Task: estimate the HSE06 result for HgScAlSe2Te2 (C2) (on the lattice of HgAlGaSe2Te2).
Answer: CBM effective mass 0.23 mₑ

Task: estimate the r²SCAN result for tetragonal Cu$_{2}$SrO$_{2}$ (I4$_{1}$/amd) ((100) plane strained biaxially by -1.5%).
Answer: CBM effective mass 0.33 mₑ

Task: estimate the LAK result for delafossite CuAlO2 (R-3m) (+2% uniaxial strain along [0001], other dimensions held).
Answer: CBM effective mass 0.67 mₑ

Task: estimate the r²SCAN result for rhombohedral AlGa$_{6}$P$_{6}$Sb (R3m) (remark: doubtful: the gap is so narrow that the bands may be inverted).
Answer: CBM effective mass 0.17 mₑ

Q: What does r²SCAN give for rhombohedral Al$_{6}$N$_{5}$As (R3) ((0001) plane strained biaxially by +0.5%)?
A: The CBM effective mass is 0.26 mₑ.

Task: estimate the PBEsol result for pyrite-type GeN2 (Pa-3).
Answer: CBM effective mass 0.51 mₑ

Q: What does PBEsol+U give for tetragonal CaF$_{2}$ (P4$_{2}$/mnm)?
A: The CBM effective mass is 0.60 mₑ.

Q: What does PBEsol+D3 give for orthorhombic C$_{5}$H$_{5}$BrClN (Pca2$_{1}$) (under an applied pressure of 1.5 GPa)?
A: The CBM effective mass is 3.69 mₑ.

Q: What does r²SCAN give for trigonal Ba$_{3}$OS$_{2}$ (P$\bar{3}$m1) (ordered P3m1 structure with 17% unlike-atom pairs)?
A: The CBM effective mass is 0.46 mₑ.

Task: estimate the HSE06+D3 result for monoclinic C$_{6}$H$_{8}$N$_{2}$ (P2$_{1}$/c).
Answer: CBM effective mass 2.00 mₑ

Task: estimate the MVS result for monoclinic CdAu$_{2}$SiS$_{3}$Te (Cm).
Answer: CBM effective mass 0.45 mₑ

Task: estimate the mTASK result for cubic AlIrZrBa (F$\bar{4}$3m) (remark: doubtful: the gap is so narrow that the bands may be inverted).
Answer: CBM effective mass 0.22 mₑ

Task: estimate the r²SCAN+D3(BJ) result for monoclinic C$_{16}$H$_{6}$Cl$_{2}$N$_{4}$ (P2$_{1}$/c) (under an applied pressure of 2 GPa).
Answer: CBM effective mass 1.88 mₑ

Task: estimate the mBJ result for tetragonal LuSr$_{2}$O$_{3}$F (P4/nmm).
Answer: CBM effective mass 0.60 mₑ

Task: estimate the GLLB-SC result for trigonal Zn$_{3}$Hg$_{2}$MgTe$_{6}$ (P3m1).
Answer: CBM effective mass 0.06 mₑ

Task: estimate the r²SCAN+rVV10 result for triclinic In$_{2}$Ta$_{2}$O$_{2}$BrCl$_{7}$ (P1) (remark: doubtful).
Answer: CBM effective mass 0.87 mₑ

Q: What does HSE06 give for monoclinic C$_{4}$H$_{7}$BrINTe$_{2}$ (Cc) (under an applied pressure of 9 GPa)?
A: The CBM effective mass is 1.28 mₑ.

Task: estimate the TASK result for Ga4Al3N2As5 (Imm2).
Answer: CBM effective mass 0.15 mₑ

Q: What does r²SCAN give for monoclinic BiO$_{2}$ (C2/c) ((100) plane strained biaxially by +1.5%)?
A: The CBM effective mass is 0.75 mₑ.

Task: estimate the rVV10 result for monoclinic C$_{4}$H$_{10}$Se (P2$_{1}$) (under an applied pressure of 1 GPa).
Answer: CBM effective mass 0.94 mₑ

Task: estimate the PBEsol result for orthorhombic Al$_{3}$Ga$_{2}$As$_{4}$Sb (Imm2).
Answer: CBM effective mass 0.08 mₑ

Task: estimate the OFR2 result for alpha-SnSe.
Answer: CBM effective mass 0.22 mₑ

Q: What does r²SCAN+rVV10 give for triclinic SnPbS$_{2}$ (P$\bar{1}$)?
A: The CBM effective mass is 0.23 mₑ.

Task: estimate the WC result for CsInS2 (R-3m) (on the lattice of CsScS2) (remark: doubtful).
Answer: CBM effective mass 0.35 mₑ

Task: estimate the LDA result for hexagonal WSSe (P$\bar{6}$m2) ((0001) plane strained biaxially by +0.5%).
Answer: CBM effective mass 0.41 mₑ

Task: estimate the GLLB-SC result for monoclinic As$_{2}$SO$_{2}$ (C2) ((001) plane strained biaxially by +3%).
Answer: CBM effective mass 0.99 mₑ

Task: estimate the PBEsol result for tetragonal CdNaAsO$_{4}$ (I$\bar{4}$) (lattice fixed to that of NaZnAsO$_{4}$).
Answer: CBM effective mass 0.39 mₑ

Task: estimate the GFN1-xTB (tight binding) result for monoclinic SnGeSi$_{4}$N$_{8}$ (Pm) (+1% [100] uniaxial strain, lateral dimensions fixed).
Answer: CBM effective mass 1.46 mₑ

Q: What does SCAN give for cubic ordered Cd$_{0.75}$Zn$_{0.25}$S (P$\bar{4}$3m)?
A: The CBM effective mass is 0.16 mₑ.

Task: estimate the HSE06 result for Li2O (Pnma) (+3% biaxial strain in the (100) plane, other dimensions held).
Answer: CBM effective mass 0.73 mₑ

Task: estimate the HISS result for tetragonal CH$_{4}$N$_{2}$O (P$\bar{4}$2$_{1}$m) (under an applied pressure of 3 GPa).
Answer: CBM effective mass 0.79 mₑ

Task: estimate the r²SCAN+D3(BJ) result for monoclinic C$_{2}$Cl$_{4}$ (P2$_{1}$/c) (under an applied pressure of 2 GPa) (remark: doubtful: two programs disagree under rev-vdW-DF2).
Answer: CBM effective mass 2.11 mₑ